DFT results

CsBa2YBr8 [P2/m] / r²SCAN+rVV10 / shortest Y–Br distance 2.80 Å / shortest Ba–Br distance 3.20 Å / shortest Cs–Br distance 3.56 Å
BaNp₂S₄ [Cmcm, No. 63] / HSE06 hybrid DFT / calculated energy band gap 0.42 eV
K3NaZr2Te6 [C2/m] / r²SCAN+SOC / SOC-corrected r2SCAN band gap 0.91 eV
ZnH₂P₂O₇ [C2/c, No. 15] / r2SCAN meta-GGA / calculated energy band gap 5.99 eV